Q: What does LDA give for a (110) slab of Al3AgCo2 [P4/mmm] (slab thickness = 8.0 Å) (remark: doubtful: it includes the strain energy of another functional's geometry)?
A: The surface energy is 2.0 J/m2.

Q: What does r2SCAN+D3(BJ) give for Ga-site Sn (site 3 of 6) in Ga3InN4 [P3m1] (on 1 of 18 sublattice sites) (remark: doubtful: it includes the strain energy of another functional's geometry)?
A: The substitution energy is 2.6 eV.

Q: What does r²SCAN give for the (100) surface of NiBiO4 [I41md] (10.0 Å film)?
A: The ionization energy is 6.9 eV.

Task: estimate the HISS result for CoFe7 [Fm-3m].
Answer: net moment 2.6 μB/atom

Task: estimate the GGA-PBEsol result for Se-site P in Y2TeSe [R3m] (on 1 of 7 sublattice sites).
Answer: density of states within about 0.4 eV of the Fermi level 0.287 states/eV per atom

Q: What does HSE06 give for a (010) slab of SnPbS2 [Pmmn] (slab thickness = 5.8 Å) (remark: doubtful: it includes the strain energy of another functional's geometry)?
A: The surface energy is 0.0 J/m2.

Task: estimate the r²SCAN result for Sc5Sb3AsS [Imm2].
Answer: density 5.027 g/cm³, mean distance to the nearest neighbour 2.796 Å, lattice constant a 3.990 Å, lattice constant b 5.721 Å, lattice constant c 20.17 Å and mean distance from As to its 6 nearest neighbours 2.787 Å

Task: estimate the GGA-PBEsol result for Mo2NiCrB2 [Pnc2].
Answer: density of states within about 0.4 eV of the Fermi level 0.699 states/eV per atom and energy of mixing from CrMoB and NiMoB in the P4/nbm structure 24.50 meV/atom

Task: estimate the LDA result for a (11-20) slab of Cu2CaS2 [P-3m1] (slab thickness = 3.8 Å).
Answer: ionization energy 4.3 eV

Q: What does HSE06 give for a (110) slab of MgBa2SeO6 [Fm-3m] (slab thickness = 11.2 Å)?
A: The ionization energy is 6.4 eV.

Task: estimate the AM05 result for Ni2FePt2Si2 [C2/m] (remark: doubtful: it includes the strain energy of another functional's geometry).
Answer: energy of mixing from Pt2Ni3Si2 and Pt2Fe3Si2 in the C2/m structure 34.62 meV/atom

Q: What does r²SCAN give for Mo substituting for Cr in Cr2Mn3Al [P4/mmm] (1 in 8)?
A: The density of states within about 0.4 eV of the Fermi level is 0.638 states/eV per atom.

Task: estimate the r2SCAN+D3(BJ) result for N-site O (site 2 of 2) in B5N4P [Imm2] (on 1 of 20 sublattice sites) (remark: doubtful: it includes the strain energy of another functional's geometry).
Answer: substitution energy 1.4 eV

Q: What does r2SCAN+rVV10+SOC give for a (11-20) slab of MoWTi2C4 [R3m] (slab thickness = 7.6 Å)?
A: The density of states within about 0.2 eV of the Fermi level is 0.387 states/eV per atom.

Q: What does HSE06 give for a neutral missing Ni atom (site 1 of 2) in Al6CuAgNi2 [P3m1] (40 atoms per supercell)?
A: The density of states within about 0.4 eV of the Fermi level is 0.173 states/eV per atom.

Q: What does SevenNet-l3i5 (machine-learned potential) give for AgBa2O4 [I4/mmm]?
A: The elastic constant C44 is 30.12 GPa, the Poisson's ratio (Hill average) is 0.295, the longitudinal speed of sound in a polycrystal is 4.455 km/s, the transverse speed of sound in a polycrystal is 2.400 km/s and the elastic Debye temperature is 309.9 K.